1. HgPd2Cu3 (P-3m1): r2SCAN DOS within ~0.4 eV of E_F 0.331 states/eV per atom, highest Γ-point phonon frequency of the simulation cell 200.4 cm-1
2. W2ZnO4 (Fd-3m), -2.25% biaxial strain in (111), no Poisson relaxation: HISS DOS within ~0.4 eV of E_F 0.255 states/eV per atom, strain energy per atom 19.78 meV/atom, avg. in-plane stress (+ = tension) -13.68 GPa